When niobium atom replacing tungsten next to a missing selenium atom in a free-standing 2H-WSe₂ monolayer is calculated with r²SCAN+rVV10 (remark: a lower bound, as the guest's own compounds aren't counted; not checked against measurements), the energy of formation when neutral, tungsten-rich, taking niobium from its bcc crystal is 1.05 eV and the energy of formation when neutral, selenium-rich, taking niobium from its bcc crystal is 0.24 eV. We ran r²SCAN+rVV10 on Pd adsorbed on free-standing single-layer 2H-MoS₂ (remark: not checked against measurements) and found that its neutral defect formation energy referenced to fcc Pd is 1.77 eV. When Sb_W in free-standing monolayer 2H-WS₂ is calculated with rev-vdW-DF2 (remark: a lower bound, as the guest's own compounds aren't counted; not checked against measurements), the formation enthalpy of the neutral defect in the W-rich limit, with the Sb chemical potential set by solid Sb is 5.74 eV and the formation enthalpy of the neutral defect in the S-rich limit, with the Sb chemical potential set by solid Sb is 3.25 eV.